Crystal, Space group, Theory, Remark, net magnetization [Bohr magnetons per atom], lab value
Hf2ZrN4, I-42d, r2SCAN meta-GGA, -, 0.00, -
Na2AgZn2TaO6, C2/m, r2SCAN meta-GGA, -, 0.00, -
LaNi2Si2, I4/mmm, r2SCAN meta-GGA, -, 0.00, -
AlSi2C2N, Cmc21, r2SCAN meta-GGA, -, 0.00, -
(H3O)SbTe3O12, R3m, r2SCAN meta-GGA, -, 0.00, -
Zr15Co13Bi15, Imm2, r2SCAN meta-GGA, -, 0.00, -
Mg2Ir2Zn, I4/mmm, r2SCAN meta-GGA, -, 0.00, -
Mg15BeO16, F-43m, r²SCAN0, -, 0.00, -
GdBiV5O14(AsO4), C2, r2SCAN meta-GGA, the magnetic order is undecided, 0.27, -
LiB6C, Amm2, r²SCAN+rVV10, -, 0.00, -
Li2SnO3, P3_112, r2SCAN meta-GGA, -, 0.00, -
YFeNi4, Cmmm, r2SCAN meta-GGA, -, 0.72, YFeNi4 (P6/mmm): saturation moment per atom 0.597 μB
AlTe2, P-3m1, rev-vdW-DF2, -, 0.00, -
Cu2SiSe3, Cmc21, r²SCAN+rVV10, -, 0.00, -
Ta6NiRh, Pm-3, r2SCAN meta-GGA, -, 0.00, -
α-VO(SO4), P4/n, r²SCAN+U+rVV10, the magnetic order is undecided, 0.14, -
Hf16Ni31InAl16, I-43m, r2SCAN meta-GGA, -, 0.00, -
L12 Mg3In, -, r2SCAN meta-GGA, -, 0.00, -
LaPd4AuSi, P4/mmm, r2SCAN meta-GGA, -, 0.00, -
GaSe, P-6m2, r²SCAN+rVV10, -, 0.00, -
Sr2Ce2O5, Cmcm, r2SCAN meta-GGA, the magnetic order is undecided, 0.22, -
Ga2B2O5, C2/c, HSE06 hybrid DFT, -, 0.00, -
InGaN2, I-42d, r2SCAN meta-GGA, -, 0.00, -
Ti28Au12Si2C21, P1, r2SCAN meta-GGA, -, 0.00, -
SrLaIrH6Te, P2/m, r2SCAN meta-GGA, -, 0.00, -
ScNbO4, Cmcm, r2SCAN meta-GGA, -, 0.00, -
Ni3P, Pnma, r²SCAN+rVV10, -, 0.00, -
Cd4S7, R3, r2SCAN meta-GGA, -, 0.00, -
CsCuThTe3, Cmcm, HSE06 hybrid DFT, -, 0.00, -
Ba3Sc10Ru8, P4/mmm, r2SCAN meta-GGA, the magnetic order is undecided, 0.00, -
TaRh6In5, R3m, r2SCAN meta-GGA, -, 0.00, -
MgZrZn4, F-43m, r2SCAN meta-GGA, -, 0.00, -